DFT results

Q: What does a collision-limit estimate on CCSD(T)//PBE0-D3(BJ) give for the gas-phase reaction GeMe3(GeH3) → GeMe3 + GeH3 (remark: not checked against measurements)?
A: The log10 of an upper bound on the high-pressure rate constant in s⁻¹ (200 °C) is -14.9, the log10 of an upper bound on the high-pressure rate constant in s⁻¹ (300 °C) is -9.1 and the log10 of an upper bound on the high-pressure rate constant in s⁻¹ (400 °C) is -5.0.

Task: estimate the PBE0-D3(BJ)//ωB97X-D3(BJ) result for the gas-phase reaction e + PbF → Pb⁺ + F + 2e (remark: not checked against measurements).
Answer: thermochemical threshold energy at 0 K 11.06 eV

Q: What does r2SCAN+rVV10 give for AlMe3 adsorbed on bare anatase TiO2(101) (coverage 0.86 per nm², intact) (remark: not checked against measurements; counts from the monomer, though the vapour can be largely dimers)?
A: The adsorption energy (negative if bound) is -1.65 eV.

Task: estimate the ωB97X-D3(BJ) result for the pre-reaction complex of the gas-phase protolysis Ga(CH<sub>3</sub>)<sub>3</sub> + N<sub>2</sub>H<sub>4</sub> → Ga(NH<sub>2</sub>NH)(CH<sub>3</sub>)<sub>2</sub> + CH<sub>4</sub> (S = 0).
Answer: H-C distance (bond that the reaction forms) 2.55 Å and H-C Mayer bond order (bond that the reaction forms) 0.03

Q: What does r2SCAN-D4/SMD//B3LYP-D4 give for the splitting of SiF<sub>3</sub>-OSi(OH)<sub>3</sub> (model cluster for SiO<sub>2</sub>) at its Si–O bond by aqueous HF with two etchant molecules taking part (associative alternative to the most favorable pathway found, 1 M etchant as a preformed complex, 3 added explicit waters) (remark: this method missed its lab check)?
A: The Gibbs energy barrier at 25 °C (largest rise from the reactants or any minimum reached first) is 30.1 kJ/mol.

Task: estimate the harmonic transition-state theory on optB88-vdW//rev-vdW-DF2 result for breakdown of H<sub>2</sub> already adsorbed on mixed aluminum/iridium-terminated IrAl(110) into 2 adsorbed hydrogen atoms (remark: the same calculation in rev-vdW-DF2 missed its lab check on barriers; it probably has a faster way to split; the saddle is mainly another motion than the bond's breaking).
Answer: log10 of the forward rate constant in s⁻¹ (200 °C) 10.0, log10 of the forward rate constant in s⁻¹ (300 °C) 10.2, log10 of the forward rate constant in s⁻¹ (400 °C) 10.3, log10 of the backward rate constant in s⁻¹ (300 °C, per site at unit coverages) 2.7 and log10 of the reaction probability per collision from the gas (300 °C) -1.3

Q: What does optB88-vdW//rev-vdW-DF2 give for the surface reaction NH<sub>3</sub>(ad) → NH<sub>2</sub>(ad) + H(ad) on ethylbenzene-modified Mo(110) (1.1 molecules nm⁻²) (1.75 nm² cell, PhEt: ethylbenzene) (remark: the same calculation in rev-vdW-DF2 missed its lab check on clean surfaces' barriers; any barrier to entering the layer is left out)?
A: The energy of the transition state relative to the gas-phase reactant is -0.21 eV.

Q: What does rev-vdW-DF2//r2SCAN+rVV10 give for CF<sub>3</sub>COOH on bare alpha-Al<sub>2</sub>O<sub>3</sub>(0001) (molecular adsorption, coverage 0.73 nm⁻²) (remark: not checked against measurements; at best metastable, as a reacted form is lower in r2SCAN+rVV10; a bond of the surface opens)?
A: The adsorption energy (negative if bound) is -1.14 eV.

Q: What does LAK on r2SCAN geometries give for an O atom (bonded to 2 In and 1 Ga; 3.90 Å from the defect) at an O vacancy (charge 0; the missing O was bonded to 2 In, 1 Ga and 1 Zn; nearest metals Zn at 1.8 Å, In at 1.9 Å, In at 2.7 Å, Ga at 3.3 Å and Ga at 3.5 Å) in a-InGaZnO<sub>4</sub> (cooling rate 270 K/ps) (remark: such values missed their lab check; a learned potential made the glass; includes a lasting rearrangement of the glass)?
A: The quadrupole coupling C_Q of ¹⁷O is 3.82 MHz.

Task: estimate the PBEsol result for randomly placed Fe atoms on Si sites in FeSi2 (P4/mmm) (6.2 per 100 lattice sites, or 9% of the Si sites, begun with parallel moments).
Answer: typical distance from Fe to the nearest Fe 2.49 Å, typical distance from Fe to the nearest Si 2.30 Å and typical distance from Si to the nearest Si 2.36 Å

Task: estimate the r2SCAN-D4//ωB97X-D3(BJ) result for gaseous CF2Cl (name: chlorodifluoromethyl radical).
Answer: adiabatic ionization energy 8.56 eV

Q: What does PBEsol give for the band of the O-H stretch of OH bonded to Si (2 modes per cell) at the reacting site before the step O-H* + SiMe3(NMe2) → O-SiMe2(NMe2)* + CH4 on amorphous SiO<sub>2</sub> surface model (OH coverage = 4.1 nm⁻²) (computational cell 1.5 nm² in area) (remark: not checked against measurements; one small patch, and a learned potential made the glass; rough, from few k-points)?
A: The infrared intensity (per cell, summed over both in-plane directions) is 160 km/mol.

Q: What does r2SCAN+rVV10//rev-vdW-DF2 give for the reaction Ti(CH3CH(CH3)O)4(g) + Si2Cl6(g) + H2(g) → TiSi2(s) + 4 CH3C(CH3)O(g) + 6 HCl(g) (remark: this method missed its lab check, putting depositions too far uphill)?
A: The electronic reaction energy is 10.73 eV, the reaction free energy with each gas at 1 bar (200 °C) is 4.83 eV, the reaction free energy with each gas at 1 bar (300 °C) is 3.75 eV and the reaction free energy with each gas at 1 bar (400 °C) is 2.67 eV.

Q: What does ωB97X-D3(BJ) give for the product complex of the gas-phase reaction CH3CH2SH + Si(OH)3(Si(OH)3) → SiH(OH)3 + Si(OH)3(SCH2CH3) (singlet; second reactant: a molecular model of an oxygen vacancy, which is an Si-Si bond; surface modeled: silica)?
A: The H-S distance (bond that the reaction breaks) is 3.42 Å, the H-S Mayer bond order (bond that the reaction breaks) is 0.00, the Si-Si distance (bond that the reaction breaks) is 4.10 Å, the Si-Si Mayer bond order (bond that the reaction breaks) is 0.00, the H-Si distance (bond that the reaction forms) is 1.47 Å and the H-Si Mayer bond order (bond that the reaction forms) is 0.97.

Q: What does r2SCAN+rVV10 give for N substituting for S in free-standing monolayer 1T-SnS<sub>2</sub> (remark: a further charge may be stable)?
A: The most stable charge with Fermi level in mid gap is 0.00 e.

Q: What does rev-vdW-DF2 on r2SCAN+rVV10 geometries give for one Ne atom in P-doped silica glass (PSG, atomic P/Si = 1/8, Si<sub>32</sub>P<sub>4</sub>O<sub>74</sub> supercell) (remark: not checked against measurements; the glass is a bond-switching model; in some cells the top is approximate, as no saddle converged)?
A: The barrier to permeation (highest point of the easiest path through the glass, relative to the free gas, median over 5 cells) is 0.45 eV and the barrier to diffusion (highest point of the easiest path through the glass, relative to the lowest site, median over 5 cells) is 0.55 eV.